DFT results

gas-phase reaction As(iPr)3 → As(iPr)2 + iPr / a collision-limit estimate on ωB97M(2)//PBE0-D3(BJ) (remark: not checked against measurements) / log10(k∞,max/s⁻¹) at 200 °C -7.1 / log10(k∞,max/s⁻¹) at 300 °C -2.3 / log10(k∞,max/s⁻¹) at 400 °C 1.1
gaseous Ti(OiPr)4 / PBE0-D3(BJ) / interatomic distance between the central titanium atom and the oxygen atom of the ligand 1.792 Å / q_IAO of the central Ti 1.48 e / Bader charge of the central Ti atom 2.32 e
alpha-Al2O3 (R-3c), Cd on Al's site, charge -1, atom: O with 3 Al at 1.81 to 1.93 Å and 1 Cd at 2.32 Å, 2.3 Å from the defect / r2SCAN ΔSCF (remark: such values missed their lab check) / O 1s binding energy shift with respect to the pristine bulk -1.06 eV / initial-state O 1s binding-energy shift with respect to the pristine crystal -0.96 eV / final-state contribution to the O 1s core-level shift relative to the perfect crystal -0.10 eV
combined attack by HF(aq) and H3O⁺(aq) on the SiON model cluster Si(NH2)3-OSiH3 with rupture of the Si–O bond, associative route in 1 M pre-associated etchant with 3 extra explicit solvent waters / r2SCAN-D4/SMD//B3LYP-D4 (remark: this method missed its lab check; in ωB97M-V/SMD it lies below a neighboring minimum, so is no barrier from that side) / relative Gibbs energy of TS2 (2 H transfers, 25 °C, separated reactants = 0) -76.6 kJ/mol / Gibbs free energy of the fourth transition state (H transfer) relative to the separated reactants at 25 °C -99.5 kJ/mol
CH3C(O)OOH + GeH2(SiH3)2 reaction yielding CH3COOH + GeH2(SiH3)(OSiH3) in water, purely implicit solvation in pure water, undissociated molecules at 1 M / r2SCAN-D4/SMD//B3LYP-D4 (remark: checked against only a few measurements) / ΔG_rxn at 25 °C -401.6 kJ/mol
gas-phase dissociation Rh(thd) → Rh + thd, thd: 2,2,6,6-tetramethyl-3,5-heptanedionato / ωB97M-V//ωB97X-D3(BJ) (remark: not checked against measurements; a ground state's spin is unsure; spin-contaminated; an atom's spin-orbit lowering may be too small) / bond dissociation energy (BDE) at 0 K 3.53 eV
amorphous Si3N4 with F and NH surface densities of 4.3 and 4.3 nm⁻², respectively, reaction F* + MoCl5 → Cl* + MoFCl4, 1.16 nm² supercell, gas pressure 10 Pa / transition-state theory on rev-vdW-DF2//r2SCAN+rVV10 (remark: this method missed its lab check on sticking probabilities; a lower path may exist; its edge-sharing tetrahedra may be unusually reactive; one patch of a glass that a learned potential made; the slab has a lower form; with estimated vibrations) / common logarithm of the net per-site reaction rate in s⁻¹ at 150 °C, competition from other reactions ignored -7.4 / common logarithm of the net per-site reaction rate in s⁻¹ at 250 °C, competition from other reactions ignored -6.1 / common logarithm of the net per-site reaction rate in s⁻¹ at 350 °C, competition from other reactions ignored -5.2 / common logarithm of the net per-site reaction rate in s⁻¹ at 450 °C, competition from other reactions ignored -4.6
amorphous phase of In-Ga-Zn-O with 4:1:1 cation stoichiometry, In atom (bonded to 6 O; 2.35 Å from the defect) at an O vacancy holding one H (charge -1; as H on metal; the missing O was bonded to 2 In and 2 Ga; nearest metals Ga at 1.8 Å, Ga at 2.2 Å, In at 2.3 Å, In at 2.3 Å and Ga at 3.4 Å) / r²SCAN (remark: not checked against measurements; a learned potential made the glass; the structure isn't a minimum in HSE06; it may ionize in a larger cell; metals trap two of the electrons, and in HSE06 such forms are almost never as stable as charge +1; without the cell's charged background, about 0.2 eV higher per unit of positive charge; with the core hole its sign may differ) / initial-state indium 1s core-electron binding energy minus its mean value in the film without defects 0.18 eV / initial-state ΔBE(In 1s) vs. the same atom without the defect -0.12 eV